Task: estimate the r2SCAN+rVV10 result for a Cl$_{i}$ center in Ge$_{2}$AsTe$_{6}$ (C2/c, monoclinic) (remark: with one Te atom pushed out of its site).
Answer: V(host + one Cl atom) − V(host) 62.7 Å³

Q: What does r²SCAN give for interstitial Cl in IrB (P-6m2)?
A: The V(host + one Cl atom) − V(host) is 25.8 Å³ and the change in the cell's net magnetic moment due to a single chlorine interstitial is 0.00 μB.

Q: What does r²SCAN give for a Cl$_{i}$ center in La$_{2}$MgRuO$_{6}$ (R-3, rhombohedral)?
A: The V(host + one Cl atom) − V(host) is 26.5 Å³ and the change in the cell's net magnetic moment due to a single chlorine interstitial is -1 μB.

Task: estimate the r²SCAN result for a Cl$_{i}$ center in Hf$_{5}$ZrN$_{5}$ (C2/m, monoclinic) (remark: with one N atom pushed out of its site).
Answer: V(host + one Cl atom) − V(host) 12.1 Å³

Task: estimate the r2SCAN+rVV10 result for a Cl$_{i}$ center in In$_{7}$AlP$_{8}$ (F-43m, cubic).
Answer: V(host + one Cl atom) − V(host) 30.4 Å³ and change in the cell's net magnetic moment due to a single chlorine interstitial 0.00 μB

Task: estimate the r²SCAN result for a Cl$_{i}$ center in Hf$_{4}$CO (P2$_{1}$/c, monoclinic) (remark: with one O atom pushed out of its site).
Answer: V(host + one Cl atom) − V(host) 12.4 Å³

Q: What does r2SCAN+rVV10 give for a Cl$_{i}$ center in Ag$_{2}$CuSbTe$_{4}$ (I-42m, tetragonal)?
A: The V(host + one Cl atom) − V(host) is 16.7 Å³ and the change in the cell's net magnetic moment due to a single chlorine interstitial is 0.00 μB.

Task: estimate the r²SCAN result for a Cl$_{i}$ center in ZnTi$_{4}$N$_{3}$ (P6$_{3}$/mmc, hexagonal).
Answer: V(host + one Cl atom) − V(host) 10.1 Å³ and change in the cell's net magnetic moment due to a single chlorine interstitial 0.00 μB